We ran PBEsol on HSE06 geometries on Y on the Hf site complexed with C on the O site (Y_Hf–C_O) in HZO (#7) (polar orthorhombic phase, Hf and Zr in alternate (001) planes, charge 0, spin 1/2, on the O site with 2 Hf and 2 Zr at a mean 2.19 Å, about C1 symmetry, nucleus: Zr with 7 O at 1.99 to 2.28 Å, 4.54 Å from the atom with the most spin) (remark: this charge is never the stable one; the isotropic part is numerically unsure by about 3 MHz; the isotropic part lacks core polarization) and found that its ⁹¹Zr Fermi contact term A_iso is -5.95 MHz.

When Te on O's site in monoclinic ZrO2 (P21/c) (charge -1, spin 1/2, on the O site with 3 Zr at a mean 2.09 Å, about C1 symmetry, nucleus: Zr with 7 O at 2.04 to 2.30 Å, 3.07 Å from the atom with the most spin) is calculated with PBEsol on HSE06 geometries (remark: hardly checked against measurements for such a metal; much of the isotropic part may be the PAW potential's error; the isotropic part is numerically unsure by about 3 MHz; the orbital term is left out, and may be large; the isotropic part lacks core polarization), the ⁹¹Zr Fermi contact term A_iso is 22.7 MHz.